crystal & space group & case & method & remark & result \\
\hline
W$_{4}$GeC & #13 & - & PET-MAD-S 1.6 (machine-learned potential) & - & ΔE$_{f}$ 0.45 eV atom⁻¹ \\
Na2LiWO3F3 & R3 & - & HLE16 & doubtful & effective mass of electrons 6.92 m₀ \\
UAuCu4 & F-43m & +0.8% uniaxial strain along [001] & DFT (PBEsol) & not the ground state; doubtful: the run may have ended in a false, metastable or unconverged electronic or spin state & DOS near E$_{F}$ (about ±0.2 eV) 2.979 states/eV per atom; E$_{strain}$ 20.74 meV/atom; σ (uniaxial, tension positive) 1.043 GPa \\
KFeSe$_{2}$ & #15 & biaxial ε$_{∥}$ = +0.75%, (001) plane & r2SCAN meta-GGA & - & effective mass of electrons 3.20 m₀ \\
YLuCl$_{2}$Br$_{4}$ & #5 & biaxial ε$_{∥}$ = +0.75%, (001) plane & PET-MAD-S 1.6+D3(BJ) (machine-learned potential) & - & volume 33.4 Å³/atom \\
EuCu & #194 & - & optPBE-vdW & - & volume 27.5 Å³/atom \\
Co$_{2}$PtAl$_{4}$ & #166 & ordered, space group R$\bar{3}$m, 50% unlike pairs & DFT-LDA & doubtful: it includes the strain energy of another functional's geometry & ΔE$_{f}$ -0.71 eV atom⁻¹ \\
C14H8Se2 & Pbca & at 2 GPa & DFT-LDA & - & directionally averaged hole effective mass (harmonic mean) 1.239 m₀ \\
SmSF & P4/nmm & at 16 GPa & HSEsol & - & maximum atom-resolved spin moment 4.923 μ_B \\
Ba$_{4}$Cu$_{2}$Au & #2 & ordered, space group P$\bar{1}$ & HSE06 hybrid DFT & doubtful: it includes the strain energy of another functional's geometry & ΔE$_{f}$ -0.17 eV atom⁻¹ \\
bismuth orthoniobate & #141 & - & r2SCAN meta-GGA & - & directionally averaged hole effective mass (harmonic mean) 0.642 m₀; Voigt–Reuss–Hill shear modulus 35.20 GPa; Hill-averaged Young's modulus 96.56 GPa; second-order elastic constant C$_{11}$ 214.6 GPa; second-order elastic constant C$_{12}$ 57.68 GPa \\
Co$_{4}$PtNi$_{4}$ & #139 & - & r2SCAN meta-GGA & doubtful: it includes the strain energy of another functional's geometry & ΔE$_{f}$ -0.05 eV atom⁻¹ \\
HoCoC & #131 & - & PBEsol+DMFT & - & maximum long-time d-shell magnetic moment in the paramagnetic phase 0.600 μ_B; largest instantaneous d-shell moment m$_{inst}$ 1.526 μ_B; quasiparticle mass enhancement 2.115 \\
CoCuO$_{4}$ & #109 & - & MS0 & doubtful: the run may have ended in a false, metastable or unconverged electronic or spin state & maximum atom-resolved spin moment 0.710 μ_B \\
carbon diselenide & #136 & at p = 6 GPa & SCAN+rVV10 & - & volume 21.5 Å³/atom \\
V4W5 & C2/m & - & PET-OMat-S (machine-learned potential) & - & Voigt–Reuss–Hill shear modulus 71.71 GPa; Hill-averaged Young's modulus 195.7 GPa; ν (Hill average) 0.364; polycrystalline longitudinal sound velocity 4.918 km s⁻¹; isotropic aggregate V$_{S}$ 2.271 km s⁻¹; Debye temperature from elastic constants 309.5 K \\
C$_{12}$H$_{4}$I$_{4}$Se$_{2}$S$_{4}$ & #2 & - & DFT-LDA & - & volume 15.8 Å³/atom \\
TiTaMo$_{4}$ & #216 & - & SOGGA & - & DOS near E$_{F}$ (about ±0.2 eV) 0.715 states/eV per atom \\
SnIn2Se4 & R-3m & - & OFR2 & doubtful: it includes the strain energy of another functional's geometry & ΔE$_{f}$ -0.54 eV atom⁻¹ \\
GePb5C5Sn & Pmm2 & - & r2SCAN+rVV10 & - & ΔE$_{f}$ 1.17 eV atom⁻¹ \\
AgIn$_{2}$H$_{7}$ & #166 & - & DFT (PBEsol) & - & ΔE$_{f}$ 0.47 eV atom⁻¹ \\
Zr3Au2 & I4/mmm & - & MS-B86bl & - & calculated band gap 0.00 eV \\
MgLuPd4In2 & R-3m & +1.5% uniaxial strain along [0001], other dimensions held & r2SCAN meta-GGA & - & average nearest-neighbor distance ⟨d$_{NN}$⟩ 2.809 Å; shortest Pd nearest-neighbour distance 2.794 Å; longest Pd bond length in the first coordination shell 3.384 Å \\
NbSn3S3Se5 & P3m1 & at 1 GPa & rev-vdW-DF2 & - & DOS near E$_{F}$ (about ±0.4 eV) 0.493 states/eV per atom \\
Y2ZnSi & P4/mmm & - & HSE06 hybrid DFT & doubtful & DOS near E$_{F}$ (about ±0.2 eV) 0.303 states/eV per atom \\
aluminium tetraoxycarbide & #36 & uniaxially strained by +1% along [100] & r2SCANh & - & calculated band gap 5.03 eV \\
Cd$_{4}$Mg$_{2}$SeTe$_{5}$ & #8 & - & mBJ & - & effective mass of electrons 0.18 m₀ \\
Ni$_{3}$Pt$_{4}$Cu & #123 & at p = 5 GPa & r2SCAN meta-GGA & doubtful & volume 12.9 Å³/atom \\
InAuSb & #216 & - & DFT (PBEsol) & without LO-TO splitting & ω$_{max}$(Γ) 106 cm⁻¹ \\
M-type GdTaO4 & C2/c & - & HSE06 hybrid DFT & - & maximum atom-resolved spin moment 6.843 μ_B \\
MoCo$_{4}$Al$_{5}$ & #123 & - & HSE06 hybrid DFT & - & volume 11.8 Å³/atom \\
BaLaSe$_{2}$F & #129 & - & HSE06 hybrid DFT & - & calculated E$_{g}$^dir 1.000 eV \\